DFT results

crystal & symmetry & system & functional & density of states within about 0.4 eV of the Fermi level [states/eV per atom] \\
\hline
Y3Pd12In & P4/mmm, No. 123 & Ta_{Y} (site 2 of 2), 1-in-6 replacement & PBEsol & 0.546 \\